{"compound": "GaCd2AgSe4", "space_group": "Cm", "method": "r2SCAN+rVV10", "electron effective mass [m_e]": 0.08}
{"compound": "Sc6Pt2Ga", "space_group": "Immm", "method": "r2SCAN", "enthalpy of formation [eV/atom]": -0.81}
{"compound": "MnTi5Sb2", "space_group": "I4/mcm", "method": "r2SCAN", "Mn local moment [μ_B]": 2.62}
{"compound": "Al3FeZr2", "space_group": "R-3m", "method": "r2SCAN", "d(log moment)/d(log volume)": 0.99, "bulk modulus (K) [GPa]": 122}
{"compound": "Mg3La2Sr", "space_group": "P4/mmm", "method": "r2SCAN", "La NQCC (absolute value) [MHz]": 15.9, "highest NQR transition frequency for La [MHz]": 3.40}
{"compound": "Sn4Au3AgCa2", "space_group": "P-4m2", "method": "r2SCAN", "elastic modulus c11 [GPa]": 79.2, "elastic modulus c12 [GPa]": 55.5, "elastic modulus c13 [GPa]": 66.5, "elastic modulus c33 [GPa]": 112, "elastic modulus c44 [GPa]": 8.4, "elastic modulus c66 [GPa]": 16.7}
{"compound": "Ga4Au2YSr", "space_group": "Amm2", "method": "r2SCAN", "bulk modulus B [GPa]": 83}
{"compound": "C10H13AgO2S2", "space_group": "P-1", "method": "r2SCAN+rVV10", "m_e* (DOS) [m_e]": 5.7, "CB effective density of states at 300 K [per cm³]": 3.4e+20, "CB1–CB2 separation [eV]": 0.05, "hole effective mass m_p* [m_e]": 2.1, "valence-band density-of-states effective mass [m_e]": 4.2, "hole effective density of states (Nv) at 300 K [per cm³]": 2.2e+20}
{"compound": "VTi3Te8", "space_group": "R-3m", "method": "r2SCAN+rVV10", "free-carrier plasma frequency [eV]": 1.73, "RMS Fermi velocity [×10⁵ m/s]": 2.84, "resistivity–mean free path product (ρλ) [×10⁻¹⁶ Ω m²]": 63.2, "smallest intraband plasma frequency [eV]": 0.48, "ω_p,max [eV]": 2.09, "electrical resistivity times electron mean free path (ρ·λ) for transport along the best axis [×10⁻¹⁶ Ω m²]": 45.2}
{"compound": "SiAsS3", "space_group": "C2/m", "method": "r2SCAN+rVV10", "hole effective mass along b [m_e]": 0.82, "m_h at 41° to [100] [m_e]": 1.4, "hole effective mass at 41° from the c* axis [m_e]": 3.0}
{"compound": "ZnScY", "space_group": "Pnma", "method": "r2SCAN", "interband ε_2 at 3 eV": 13, "interband ε_2 at 5 eV": 5.3}
{"compound": "In3Tl2RbBr6", "space_group": "C2/m", "method": "r2SCAN+rVV10", "electron effective mass [m_e]": 0.38}
{"compound": "La3Ni2Si2N3", "space_group": "I4/mmm", "method": "r2SCAN", "average partial charge on lanthanum by Bader partitioning [e]": 1.76, "average partial charge on nickel by Bader partitioning [e]": -0.55, "average partial charge on silicon by Bader partitioning [e]": 0.88, "average partial charge on nitrogen by Bader partitioning [e]": -1.99}
{"compound": "Mo4W2Ta2Ti", "space_group": "C2/m", "method": "r2SCAN", "elastic modulus c11 [GPa]": 379, "elastic modulus c12 [GPa]": 145, "elastic modulus c13 [GPa]": 205, "elastic modulus c22 [GPa]": 438, "elastic modulus c23 [GPa]": 157, "elastic modulus c33 [GPa]": 366}
{"compound": "InAu4La2Ge3", "space_group": "P-4m2", "method": "r2SCAN", "nearest-neighbour Au–Ge distance [angstrom]": 2.50, "nearest-neighbour Au–In distance [angstrom]": 2.74, "nearest-neighbour La–Ge distance [angstrom]": 3.33}
{"compound": "ScNiBaTe3", "space_group": "C2/m", "method": "r2SCAN+rVV10", "density of states at the Fermi level with spin-orbit coupling [per eV per atom]": 0.31}
{"compound": "Ca3P4O13", "space_group": "C2/c", "method": "r2SCAN shifted to the HSE06 gap", "589 nm refractive index for polarization 53° off the c-axis": 1.63, "refractive index n along [010] at λ = 589 nm": 1.64, "index of refraction at 35° to the a-axis for a wavelength of 589 nm": 1.66}
{"compound": "C2H8ClN5O", "space_group": "P-1", "method": "r2SCAN+rVV10", "electron effective mass [m_e]": 9.20}
{"compound": "PaKGeO5", "space_group": "C2/c", "method": "r2SCAN shifted to the HSE06 gap", "index of refraction at 14° to the a-axis for a wavelength of 589 nm": 1.78, "refractive index n along [010] at λ = 589 nm": 1.80, "589 nm refractive index for polarization 11° off the c-axis": 1.84}
{"compound": "Os2SmSi2", "space_group": "I4/mmm", "method": "r2SCAN", "400–700 nm absorption cross section per volume of a sphere in water in the small-particle limit [μm²/μm³]": 18, "700–1350 nm absorption cross section per volume of a sphere in water in the small-particle limit [μm²/μm³]": 8.9}
{"compound": "NbU3K4O12", "space_group": "Im-3m", "method": "r2SCAN+U", "K-site V_zz [×10²¹ V/m²]": -0.96, "(V_xx − V_yy)/V_zz at the K site": 0.00, "K NQCC (absolute value) [MHz]": 1.40, "highest NQR transition frequency for K [MHz]": 0.699, "Nb-site V_zz [×10²¹ V/m²]": 0.00}
{"compound": "Ga3Zn3Pd2Rh", "space_group": "P-62m", "method": "r2SCAN", "average partial charge on rhodium by Bader partitioning [e]": -0.92, "average partial charge on palladium by Bader partitioning [e]": -0.72, "average partial charge on zinc by Bader partitioning [e]": 0.38, "average partial charge on gallium by Bader partitioning [e]": 0.40}
{"compound": "SnAg2BaSe3S", "space_group": "P1", "method": "r2SCAN+rVV10", "average partial charge on silver by Bader partitioning [e]": 0.31, "average partial charge on barium by Bader partitioning [e]": 1.51, "average partial charge on tin by Bader partitioning [e]": 1.36, "average partial charge on selenium by Bader partitioning [e]": -0.84, "average partial charge on sulfur by Bader partitioning [e]": -0.96}
{"compound": "Y2Pd5In", "space_group": "I4mm", "method": "r2SCAN", "g(E_F) [per eV per atom]": 0.38}